Computed values

ZnCuSrGe2 [I-4m2] by r²SCAN => E_form -0.43 eV/atom
AcIF2 [P-3m1] by HSE => calculated bandgap 5.40 eV
Ir2NiCo [C2/m] by r²SCAN => d ln M/d ln V 1.88, inverse volume compressibility 269 GPa
CoCeTlF6 [P-31c] by r2SCAN+U => atomic volume 19.1 Å³ per atom
BiAu3Ca4 [I4/mmm] by r²SCAN => bulk modulus 50 GPa
Sn2ZnY [P4/mmm] by r²SCAN (remark: metallic, and in good metals electrons carry most of the heat) => B/G ratio 2.93, vl 3.71 km s⁻¹, shear-wave speed cs 1.80 km s⁻¹, average sound velocity 2.02 km s⁻¹, Debye temperature 211 K, minimum phonon thermal conductivity 0.50 W/mK
C2H10N2O6P2Zn2 [P21/c] by r2SCAN+rVV10 => effective mass of electrons at an angle of 23° to the normal of the (100) plane 1.1 mₑ, electron effective mass me* along the b direction 1.7 mₑ, [10−1]-direction electron mass 2.2 mₑ
MoScO4 [Pbcn] by r2SCAN+U shifted to the HSE06 gap => a-axis refractive index at 589 nm 2.61, refractive index along the b axis at 589 nm 2.59, c-axis refractive index at 589 nm 2.61